DFT results

We ran r2SCAN meta-GGA on TiPSe (Immm, no. 71) and found that its compression modulus is 118 GPa. When Sr4Pd5PtP6 (Immm, no. 71) is calculated with r2SCAN meta-GGA, the compression modulus is 102 GPa. When Zr4AgIn (Cmmm, no. 65) is calculated with r2SCAN meta-GGA, the compression modulus is 93 GPa. When Mg8Rh (I4/mmm, no. 139) is calculated with r2SCAN meta-GGA, the compression modulus is 48 GPa. We ran r2SCAN meta-GGA on TiMnCo2Ir2In2 (P-4m2, no. 115) and found that its compression modulus is 172 GPa. We ran r2SCAN meta-GGA on Ti8CoCu3 (P4/mmm) and found that its compression modulus is 136 GPa. When CrV2S4 (C2/m) is calculated with r2SCAN meta-GGA, the compression modulus is 84 GPa. We ran r2SCAN meta-GGA on Pb4P6N12S (I-43m, no. 217) and found that its compression modulus is 155 GPa. We ran r2SCAN meta-GGA on TaNb2C2 (R-3m) and found that its compression modulus is 264 GPa. When La2MgCoAl (P4/mmm, no. 123) is calculated with r2SCAN meta-GGA, the compression modulus is 51 GPa. When Ca2Zn3Ga4Al (P-4m2) is calculated with r2SCAN meta-GGA, the compression modulus is 67 GPa. When V2FeCoIr2Al2 (P-4m2, no. 115) is calculated with r2SCAN meta-GGA, the compression modulus is 212 GPa. We ran r2SCAN meta-GGA on SrCaGe (Pnma, no. 62) and found that its compression modulus is 36 GPa. We ran r2SCAN meta-GGA on Sr4Zn3Al (Pmm2, no. 25) and found that its compression modulus is 28 GPa. We ran r2SCAN meta-GGA on Cu3TiTe2Se2 (Cmm2, no. 35) and found that its compression modulus is 32 GPa. We ran r2SCAN meta-GGA on ordered W0.5Mo0.5Cr (P4/mmm, no. 123) and found that its compression modulus is 262 GPa. We ran r2SCAN meta-GGA on Ba4Rh2In3 (C2/m, no. 12) and found that its compression modulus is 29 GPa. When Ag3Au (I4/mmm) is calculated with r2SCAN meta-GGA, the compression modulus is 114 GPa. When Ba3PbO4 (C2/m, no. 12) is calculated with r2SCAN meta-GGA, the compression modulus is 58 GPa. We ran r2SCAN meta-GGA on ZrRu6Al5 (Immm, no. 71) and found that its compression modulus is 214 GPa. When SrCoAl4 (Pmma, no. 51) is calculated with r2SCAN meta-GGA, the compression modulus is 63 GPa. When YW2Si2C (P4/mmm) is calculated with r2SCAN meta-GGA, the compression modulus is 199 GPa. We ran r2SCAN meta-GGA on Ti2Co3Zn2 (R-3m, no. 166) and found that its compression modulus is 125 GPa. When Y3Rh8In (R3m, no. 160) is calculated with r2SCAN meta-GGA, the compression modulus is 168 GPa. When Y2NiZnSi2 (Pmm2, no. 25) is calculated with r2SCAN meta-GGA, the compression modulus is 101 GPa. When Y5Pb3 (P6_3/mcm, no. 193) is calculated with r2SCAN meta-GGA, the compression modulus is 62 GPa. When La2N2Te (C2/c) is calculated with r2SCAN meta-GGA, the compression modulus is 72 GPa. When SrNb2O4 (Pbcm) is calculated with r2SCAN meta-GGA, the compression modulus is 160 GPa. We ran r2SCAN meta-GGA on MnP-type zirconium monotelluride (Pnma, no. 62) and found that its compression modulus is 91 GPa. We ran r2SCAN meta-GGA on Y6As3P2Te (C2/m, no. 12) and found that its compression modulus is 82 GPa. We ran r2SCAN+rVV10 on Sc(NO3)2(OH)·3H2O (P-1, no. 2) and found that its compression modulus is 22 GPa. We ran r2SCAN+rVV10 on NaSnSb (P6_3mc, no. 186) and found that its compression modulus is 27 GPa.